| Crystal | Case | Method | Remark | Result |
|---|---|---|---|---|
| surface reaction CCHCHC_ads → CCHCC_ads + H_ads on single-crystal W(110) | - | rev-vdW-DF2 | not checked against measurements | reaction energy (each species adsorbed separately) -0.03 eV |
| reaction Ru(C2H5)Cp(CO)2* + O* → Ru(C2H4)Cp(CO)2* + OH* on Ru(0001) | - | optB88-vdW//rev-vdW-DF2 | this method puts whole depositions too far uphill | reaction energy (each species adsorbed separately) -0.71 eV |
| amorphous SiO2 surface with an OH density of 4.1 nm⁻² | reaction O-H* + HfCp(NMe2)3 → O-Hf(C5H5)(NMe2)2* + HNMe2 (HfCp(NMe2)3 = (cyclopentadienyl)tris(dimethylamido)hafnium) at a full inhibitor layer of methanesulfonic acid (bound by MeSO3H + OH* → CH3SO3* + H2O; 3.4 per nm²), less one molecule per cell,, 1.45 nm² supercell | r2SCAN+rVV10 | not checked against measurements; one patch of a glass that a learned potential made; the slab has a lower form | reaction energy (from the separated reactants to the separated products) -0.58 eV |
| a-Si3N4 with 4.3 NH2/nm² and 4.3 NH/nm² | reaction N-H* + CoCp2 → N-Co(C5H5)* + CpH (CoCp2 = bis(cyclopentadienyl)cobalt), 1.16 nm² supercell | rev-vdW-DF2//r2SCAN+rVV10 | not checked against measurements; its edge-sharing tetrahedra may be unusually reactive; one patch of a glass that a learned potential made; the slab has a lower form | reaction energy (from the separated reactants to the adsorbed products) -0.12 eV; reaction energy (from the separated reactants to the separated products, with the surface annealed) 1.57 eV |
| the reaction BF* + H* → HF* + B* on Mo(110) | - | rev-vdW-DF2 | not checked against measurements | reaction energy (each species adsorbed separately) 2.05 eV |
| clean Cu(111) | reaction Hf(NEtMe)4 → Hf(NEtMe)3* + NEtMe* (Hf(NEtMe)4 = tetrakis(ethylmethylamido)hafnium) at a full inhibitor layer of 3-hexyne (bound by hexyne → C6H9* + ½ H2; 2.7 per nm²), 1.48 nm² supercell | rev-vdW-DF2//r2SCAN+rVV10 | not checked against measurements | reaction energy (from the separated reactants to the adsorbed products) 1.25 eV |
| reaction CH2C(C)O* + O* → CHC(C)O* + OH* on the Rh(211) surface | - | rev-vdW-DF2 | not checked against measurements | reaction energy (each species adsorbed separately) -0.01 eV |
| amorphous HfO2 surface with an OH density of 6.7 nm⁻² | reaction MoO2Cl2 → MoO2Cl* + Cl* at a full inhibitor layer of (dimethylamino)trimethylsilane (bound by SiMe3(NMe2) + H* → SiC3H9* + C2H7N; 2.5 per nm²), less one molecule per cell,, 1.19 nm² supercell | rev-vdW-DF2//r2SCAN+rVV10 | not checked against measurements; one patch of a glass that a learned potential made | reaction energy (from the separated reactants to the adsorbed products) -1.39 eV |